Computed values

Calculations on the (10-12) surface of SF6 (P-3m1) with r2SCAN+rVV10 (remark: perhaps lowered by a distortion) yield a specific surface energy of 0.11 J m-2.

Calculations on a VFeOsAl(111) slab (#216) (non-spin-polarized) with DFT (r2SCAN) yield a specific surface energy of 3.53 J m-2.

Calculations on the (11-1) surface of KAg3GaTa3O12 (P21/m) with DFT (PBEsol) yield a specific surface energy of 0.90 J m-2.

Calculations on a Zn15Hf16OsO48(011) slab (#1) with DFT (r2SCAN) (remark: perhaps lowered by a distortion) yield a specific surface energy of 1.65 J m-2.

Calculations on a Mg2ZnP2(112) slab (#122) with DFT (r2SCAN) (remark: may be polar) yield a specific surface energy of 0.74 J m-2.

Calculations on a TlAl3Mo3O11(10-13) slab (#186) with DFT (r2SCAN) (remark: perhaps lowered by a distortion) yield a specific surface energy of 1.56 J m-2.

Calculations on the (01-12) surface of Al3O3N (R-3m) with DFT (r2SCAN) yield a specific surface energy of 1.90 J m-2.

Calculations on the (01-18) surface of GeSi3 (R-3m) with r2SCAN+rVV10 yield a specific surface energy of 1.50 J m-2.